DFT results

Q: What does r2SCAN ΔSCF on r2SCAN+rVV10 geometries give for a surface Ti atom (bonded to 5 N, and to F of the adsorbate; 0.1 Å below the adsorbate-free surface's top heavy atom; one of 4 alike) beside the adsorbed product of the step WF5* → WF4* + F* (earlier: WF6 dissociates at its bond to F) on bare, unpassivated (100) TiN (adsorbed at a surface density of 0.86 × 10¹⁴ per cm²) (remark: its lab check passed, but had no case like this; the product may have lower forms)?
A: The ΔE_B(Ti 2p3/2) relative to the substrate line is -0.27 eV, the initial-state contribution to the substrate-referenced titanium 2p3/2 binding-energy shift is 0.50 eV and the final-state contribution to the Ti 2p3/2 core-level shift relative to the substrate peak is -0.77 eV.

Task: estimate the r2SCAN ΔSCF on r2SCAN+rVV10 geometries result for a surface Ti atom (bonded to 8 Si, and to C and Co of the adsorbate; 0.1 Å below the adsorbate-free surface's top heavy atom) beside reacted Co(CO)3(NO) (split into C3CoO3 (on Si and Ti), N (on Si and Ti) and O (on Si and Ti)) on bare (001) surface of C54-TiSi2 (adsorbed at a surface density of 0.64 × 10¹⁴ per cm²) (remark: its lab check passed, but had no case like this; the thin slab distorts; the surface is metastable, as it has a lower form; other products may be lower).
Answer: ΔE_B(Ti 2p3/2) relative to the substrate line 0.53 eV, initial-state contribution to the substrate-referenced titanium 2p3/2 binding-energy shift 0.89 eV and final-state contribution to the Ti 2p3/2 core-level shift relative to the substrate peak -0.36 eV